DFT (r2SCAN) run on WGe2 (No. 139), Ga as a dilute alloying solute finished: heat of solution of Ga = -0.37 eV, heat of solution of Ga at saturation = -0.25 eV, change of volume by one atom of Ga = -0.1 Å³, excess of the heat at saturation over that from the element = 0.11 eV